Calculated properties

Hf2ZrTiN4 (P4/mmm), B substituting for N (next to 4 Hf and 2 Zr), 1 in 16 by r2SCAN => substitution energy 2.4 eV
In4PdSr (P2_1/m, monoclinic), Ni substitutional on Pd, on 1 of 4 sublattice sites by optB88-vdW (remark: doubtful: it includes the strain energy of another functional's geometry) => substitution energy 0.9 eV
In3Hf2Mg (Cmmm, orthorhombic) by r2SCAN => density of states within about 0.2 eV of the Fermi level 0.340 states/eV per atom
Hf3N4 (11-20) (R-3m, rhombohedral), 5.1 Å thin film by HSE06 => theoretical smallest direct gap 1.427 eV [measured: bulk Hf3N4 (cubic Th3P4 type, I-43d): band gap = 1.8 eV (nearly direct; spectroscopy combined with theory, soft X-ray spectroscopy)]
Ni3Pd3Co (11-20) (R3m, rhombohedral), 3.9 Å thin film by r2SCAN => density of states within about 0.2 eV of the Fermi level 0.875 states/eV per atom, spin polarisation near the Fermi level -60.15 %, largest spin moment on one atom 2.192 μB
PdLa2Si3 (Fmmm, orthorhombic), neutral La monovacancy (next to 4 Pd and 8 Si), 24-atom cell, chemical potentials of the pure elements by r2SCAN+SOC (remark: doubtful: it includes the strain energy of another functional's geometry) => defect formation energy 4.2 eV
SnGe4Se3Te2 (P1, triclinic), neutral antisite Se on the Ge sublattice (site 1 of 4), 30-atom supercell by mBEEF => theoretical gap between filled and empty levels 0.000 eV
Pt2WTa5 (P-4m2, tetragonal) by BEEF-vdW => volume 17 Å³ per atom